First-principles data

SnSbSe₂S₂ in P3̄m1, No. 164 was studied in r2SCAN+rVV10, where its net magnetic moment equals 0.00 μB per atom.
Within r2SCAN+rVV10, the copper aluminum bromide CuAlBr₄ in Pnma, No. 62 is found to have a net magnetic moment of 0.00 μB per atom.
Within r2SCAN+rVV10, RhAsSe in P21 is found to have a net magnetic moment of 0.00 μB per atom.
the scandium gallium nitride Sc₆GaN₆ in P4/nmm, No. 129 was studied in DFT-r2SCAN, where its net magnetic moment equals 0.00 μB per atom.
CaY7Ge8Te24 in R3 was studied in r2SCAN+rVV10, where its net magnetic moment equals 0.00 μB per atom.
Cu₁₁Mg₄Sn₄SbTe₂₀ in I4̄2m, No. 121 was studied in r2SCAN+rVV10, where its net magnetic moment equals 0.00 μB per atom.
Gd2V2O2Se3 in P63/mmc was studied in DFT-r2SCAN, where its net magnetic moment equals 0.00 μB per atom.
Ca₂NdN₂Cl in P3̄m1, No. 164 was studied in vdW-DF-cx (remark: 4f moments left out), where its net magnetic moment equals 0.00 μB per atom.
Within DFT-r2SCAN, intermetallic Zr₆Pd₂Au in I4/mmm, No. 139 is found to have a net magnetic moment of 0.00 μB per atom.
Ir₂Sn₄GeSi in P2₁, No. 4 was studied in DFT (LDA), where its net magnetic moment equals 0.00 μB per atom.
Within DFT-r2SCAN, the zirconium copper silicide ZrCu₂Si₂ in Cmcm, No. 63 is found to have a net magnetic moment of 0.00 μB per atom.
Within r2SCAN+rVV10, Cd2Be3Se5 in C2 is found to have a net magnetic moment of 0.00 μB per atom.